First-principles data

Compound & Case & Method & Remark & Result \\
\hline
molecularly adsorbed 1,3-cyclohexadiene on Rh (111) & 1.01 nm² cell, chd: 1,3-cyclohexadiene & rev-vdW-DF2 & not checked against measurements & average adsorption energy per adsorbate at a coverage of 1.0 nm⁻² (negative if bound) -2.40 eV; average adsorption energy per adsorbate at a coverage of 2.0 nm⁻² (negative if bound) -2.22 eV; average adsorption energy per adsorbate at a coverage of 3.0 nm⁻² (negative if bound) -2.11 eV \\
gas-phase reaction SnH3(NEtMe) → SnH4 + MeN=CHMe & - & transition-state theory on ωB97M(2)//PBE0-D3(BJ) & not checked against measurements & base-10 logarithm of the high-pressure limiting rate constant (in s⁻¹) at 200 °C -15.4; base-10 logarithm of the high-pressure limiting rate constant (in s⁻¹) at 300 °C -10.4; base-10 logarithm of the high-pressure limiting rate constant (in s⁻¹) at 400 °C -6.9 \\